First-principles data

crystal & system & method & remark & result \\
\hline
a-In-Zn-O (cation ratio In:Zn = 2:1) & In atom (bonded to 5 O at 2.05 to 2.28 Å), melt-quench model no. 4, without defects & HSE06 on r2SCAN geometries & such values missed their lab check, which had only other elements; a learned potential made the glass & indium-115 quadrupolar coupling C_Q 281 MHz \\
a-In–Ga–Zn–O with cation ratio In:Ga:Zn = 2:3:1 & In atom (bonded to 5 O; 3.94 Å from the defect) at an O vacancy holding two H (charge +2; as one H on metal and a hydroxyl; the missing O was bonded to 1 In and 2 Ga; nearest metals Ga at 1.9 Å, In at 2.1 Å, Ga at 2.5 Å, In at 3.1 Å and Ga at 3.5 Å) & r2SCAN meta-GGA & such values missed their lab check, which had only other elements; a learned potential made the glass & indium-115 quadrupolar coupling C_Q 219 MHz; electric-field-gradient (EFG) asymmetry η 0.47 \\
In$_2$O$_3$ in the amorphous state & In atom (bonded to 5 O; 3.99 Å from the defect) at an O vacancy with one H 2.5 Å away (charge -1; as H on metal; the missing O was bonded to 3 In; the metals nearest to the vacant site are In at 1.7 Å, In at 2.0 Å, In at 2.5 Å, In at 3.3 Å and In at 4.0 Å) & r2SCAN meta-GGA & such values missed their lab check, which had only other elements; a learned potential made the glass; it may ionize in a larger cell; metals trap two of the electrons, and in HSE06 such forms are almost never as stable as charge +1 & indium-115 quadrupolar coupling C_Q 117 MHz; electric-field-gradient (EFG) asymmetry η 0.63 \\
amorphous In-Ga-Zn oxide (In:Ga:Zn = 2:1:1) & In atom (bonded to 4 O; to 5 O without the defect; 2.68 Å from the defect) at an O vacancy (charge +2; the missing O was bonded to 2 In, 1 Ga and 1 Zn; nearest metals In at 2.1 Å, Ga at 2.4 Å, In at 2.7 Å, Zn at 2.7 Å and In at 3.5 Å) & r2SCAN meta-GGA & such values missed their lab check, which had only other elements; a learned potential made the glass & indium-115 quadrupolar coupling C_Q 285 MHz; electric-field-gradient (EFG) asymmetry η 0.48 \\
a-In-Zn-O (cation ratio In:Zn = 5:1) & In atom (bonded to 5 O; 3.96 Å from the defect) at an O vacancy (charge +2; the missing O was bonded to 3 In; nearest metals In at 2.3 Å, In at 2.5 Å, In at 3.0 Å, In at 3.6 Å and In at 3.7 Å) & LAK on r2SCAN geometries & such values missed their lab check, which had only other elements; a learned potential made the glass; includes a lasting rearrangement of the glass & indium-115 quadrupolar coupling C_Q 166 MHz \\
a-In-Ga-O (cation ratio In:Ga = 3:1) & In atom (bonded to 5 O; 3.56 Å from the defect) at an O vacancy holding two H (charge +2; as one H on metal and a hydroxyl; the missing O was bonded to 3 In and 1 Ga; nearest metals In at 2.1 Å, Ga at 2.2 Å, In at 2.2 Å, In at 2.5 Å and In at 3.4 Å) & r2SCAN meta-GGA & such values missed their lab check, which had only other elements; a learned potential made the glass & indium-115 quadrupolar coupling C_Q -274 MHz; electric-field-gradient (EFG) asymmetry η 0.36 \\
a-In–Ga–Zn–O with cation ratio In:Ga:Zn = 4:1:1 & In atom (bonded to 6 O at 2.14 to 2.25 Å), melt-quench model no. 5, without defects & r2SCAN meta-GGA & such values missed their lab check, which had only other elements; a learned potential made the glass & indium-115 quadrupolar coupling C_Q 153 MHz; electric-field-gradient (EFG) asymmetry η 0.45 \\
a-In–Ga–Zn–O with cation ratio In:Ga:Zn = 1:1:4 & In atom (with a share of the trapped electrons; neighbours O at 2.13, 2.13 and 2.18 Å; nearest metal Ga at 2.65 Å; 3.42 Å from the defect) at interstitial H (charge -1; as a hydroxyl; nearest metals Zn at 2.5 Å, Zn at 2.7 Å, Zn at 2.8 Å, Zn at 2.8 Å and Ga at 3.0 Å) & r2SCAN meta-GGA & such values missed their lab check, which had only other elements; a learned potential made the glass; metals trap two of the electrons, and in HSE06 such forms are almost never as stable as charge +1 & indium-115 quadrupolar coupling C_Q -302 MHz; electric-field-gradient (EFG) asymmetry η 0.08 \\
a-In–Ga–Zn–O with cation ratio In:Ga:Zn = 3:2:1 & In atom (neighbours O at 2.01, 2.10, 2.11 and 2.21 Å; H at 1.75 Å; nearest metal In at 3.16 Å; 1.75 Å from the defect) at an O vacancy holding two H (charge 0; as two H on metals; the missing O was bonded to 3 In and 1 Ga; nearest metals In at 2.1 Å, Ga at 2.2 Å, In at 2.4 Å, In at 2.4 Å and Ga at 3.7 Å) & LAK on r2SCAN geometries & such values missed their lab check, which had only other elements; a learned potential made the glass & indium-115 quadrupolar coupling C_Q -177 MHz; electric-field-gradient (EFG) asymmetry η 0.06 \\
amorphous In-Ga-Zn oxide (In:Ga:Zn = 5:1:6) & In atom (neighbours O at 2.05, 2.11, 2.12, 2.22 and 2.26 Å; nearest metal Zn at 3.01 Å; 2.66 Å from the defect) at interstitial H (charge +1; as a hydroxyl; nearest metals Ga at 2.6 Å, In at 2.7 Å, In at 2.8 Å, In at 2.9 Å and Zn at 3.3 Å) & r2SCAN meta-GGA & such values missed their lab check, which had only other elements; a learned potential made the glass & indium-115 quadrupolar coupling C_Q -220 MHz; electric-field-gradient (EFG) asymmetry η 0.61 \\
a-In–Ga–Zn–O with cation ratio In:Ga:Zn = 1:3:6 & In atom (with a share of the trapped electrons; neighbours O at 2.16, 2.19, 2.24 and 2.27 Å; nearest metal In at 2.84 Å; 2.75 Å from the defect) at interstitial H (charge -1; as a hydroxyl; nearest metals Zn at 2.5 Å, Zn at 2.6 Å, In at 2.7 Å, In at 2.8 Å and In at 3.1 Å) & LAK on r2SCAN geometries & such values missed their lab check, which had only other elements; a learned potential made the glass; metals trap two of the electrons, and in HSE06 such forms are almost never as stable as charge +1 & indium-115 quadrupolar coupling C_Q 325 MHz; electric-field-gradient (EFG) asymmetry η 0.86 \\
a-In–Ga–Zn–O with cation ratio In:Ga:Zn = 10:1:1 & In atom (bonded to 6 O; 3.82 Å from the defect) at an O vacancy (charge 0; the missing O was bonded to 3 In and 1 Zn; nearest metals In at 2.1 Å, In at 2.1 Å, Zn at 2.6 Å, In at 2.9 Å and Zn at 3.7 Å) & r2SCAN meta-GGA & such values missed their lab check, which had only other elements; a learned potential made the glass & indium-115 quadrupolar coupling C_Q 143 MHz; electric-field-gradient (EFG) asymmetry η 0.22 \\
a-In-Ga-O (cation ratio In:Ga = 2:1) & In atom (bonded to 5 O at 2.11 to 2.28 Å), melt-quench model no. 4, without defects & r2SCAN meta-GGA & such values missed their lab check, which had only other elements; a learned potential made the glass & indium-115 quadrupolar coupling C_Q 203 MHz; electric-field-gradient (EFG) asymmetry η 0.71 \\
a-In-Ga-O (cation ratio In:Ga = 1:1) & In atom (bonded to 5 O; 3.51 Å from the defect) at interstitial H (charge -1; as a hydroxyl; nearest metals Ga at 2.3 Å, Ga at 2.6 Å, In at 2.6 Å, In at 2.9 Å and Ga at 3.1 Å) & LAK on r2SCAN geometries & such values missed their lab check, which had only other elements; a learned potential made the glass; metals trap two of the electrons, and in HSE06 such forms are almost never as stable as charge +1; includes a lasting rearrangement of the glass & indium-115 quadrupolar coupling C_Q 265 MHz \\
a-In–Ga–Zn–O with cation ratio In:Ga:Zn = 3:1:1 & In atom (bonded to 6 O; 3.89 Å from the defect) at interstitial H (charge +1; as a hydroxyl; nearest metals In at 2.3 Å, In at 2.6 Å, In at 2.7 Å, In at 2.9 Å and In at 3.3 Å) & r2SCAN meta-GGA & such values missed their lab check, which had only other elements; a learned potential made the glass; includes a lasting rearrangement of the glass & indium-115 quadrupolar coupling C_Q -223 MHz; electric-field-gradient (EFG) asymmetry η 0.39 \\
InGaZnO$_4$ in the amorphous state & In atom (bonded to 5 O; 3.41 Å from the defect) at an O vacancy holding one H (charge -1; as H on metal; the missing O was bonded to 1 In, 2 Ga and 1 Zn; nearest metals Ga at 1.5 Å, Zn at 1.7 Å, In at 2.4 Å, Ga at 2.5 Å and Ga at 2.9 Å) & HSE06 on r2SCAN geometries & such values missed their lab check, which had only other elements; a learned potential made the glass; it may ionize in a larger cell; metals trap two of the electrons, and in HSE06 such forms are almost never as stable as charge +1 & indium-115 quadrupolar coupling C_Q 287 MHz \\
a-In-Zn-O (cation ratio In:Zn = 1:2) & In atom (bonded to 5 O; 3.60 Å from the defect) at interstitial H (charge -1; as H on metal; nearest metals Zn at 1.6 Å, In at 1.8 Å, Zn at 2.3 Å, Zn at 3.3 Å and In at 3.4 Å) & HSE06 on r2SCAN geometries & such values missed their lab check, which had only other elements; a learned potential made the glass; usually not the lowest form at this charge; the sign means little, as η is near 1 & indium-115 quadrupolar coupling C_Q -148 MHz \\
a-In-Zn-O (cation ratio In:Zn = 1:1) & In atom (bonded to 5 O at 2.06 to 2.31 Å), melt-quench model no. 5, without defects & r2SCAN meta-GGA & such values missed their lab check, which had only other elements; a learned potential made the glass; the sign means little, as η is near 1 & indium-115 quadrupolar coupling C_Q 143 MHz; electric-field-gradient (EFG) asymmetry η 0.94 \\
a-In-Ga-O (cation ratio In:Ga = 1:2) & In atom (with a share of the trapped electrons; neighbours O at 2.10, 2.10 and 2.14 Å; nearest metal Ga at 2.54 Å; 4.96 Å from the defect) at interstitial H (charge -1; as a hydroxyl; nearest metals Ga at 2.4 Å, Ga at 2.4 Å, Ga at 2.5 Å, In at 2.6 Å and Ga at 3.1 Å) & HSE06 on r2SCAN geometries & such values missed their lab check, which had only other elements; a learned potential made the glass; metals trap two of the electrons, and in HSE06 such forms are almost never as stable as charge +1; includes a lasting rearrangement of the glass & indium-115 quadrupolar coupling C_Q -337 MHz; electric-field-gradient (EFG) asymmetry η 0.74 \\
a-In–Ga–Zn–O with cation ratio In:Ga:Zn = 5:1:3 & In atom (bonded to 5 O; 2.97 Å from the defect) at two interstitial H from a split H2 (charge 0; as one H on metal and a hydroxyl; the metals nearest to either H are Zn at 1.7 Å, Zn at 2.0 Å, In at 2.5 Å, In at 2.6 Å and In at 2.6 Å) & r2SCAN meta-GGA & such values missed their lab check, which had only other elements; a learned potential made the glass & indium-115 quadrupolar coupling C_Q 125 MHz; electric-field-gradient (EFG) asymmetry η 0.14 \\
amorphous In-Zn oxide (In:Zn = 1:3) & In atom (bonded to 5 O at 2.09 to 2.22 Å), defect-free, quenched sample 7 & HSE06 on r2SCAN geometries & such values missed their lab check, which had only other elements; a learned potential made the glass & indium-115 quadrupolar coupling C_Q 156 MHz \\
amorphous In-Ga-Zn oxide (In:Ga:Zn = 2:1:2) & In atom (bonded to 5 O; 3.54 Å from the defect) at an O vacancy holding two H (charge 0; as two H on metals; the missing O was bonded to 1 In, 1 Ga and 1 Zn; nearest metals Ga at 1.7 Å, Zn at 2.1 Å, In at 2.2 Å, Zn at 3.4 Å and Ga at 3.5 Å) & HSE06 on r2SCAN geometries & such values missed their lab check, which had only other elements; a learned potential made the glass & indium-115 quadrupolar coupling C_Q -297 MHz \\
a-In–Ga–Zn–O with cation ratio In:Ga:Zn = 1:1:2 & In atom (bonded to 6 O; 2.82 Å from the defect) at interstitial H (charge -1; as a hydroxyl; nearest metals Zn at 2.5 Å, Zn at 2.6 Å, Zn at 2.6 Å, Zn at 2.6 Å and In at 2.7 Å) & r2SCAN meta-GGA & such values missed their lab check, which had only other elements; a learned potential made the glass; it may ionize in a larger cell; metals trap two of the electrons, and in HSE06 such forms are almost never as stable as charge +1; includes a lasting rearrangement of the glass & indium-115 quadrupolar coupling C_Q -275 MHz; electric-field-gradient (EFG) asymmetry η 0.64 \\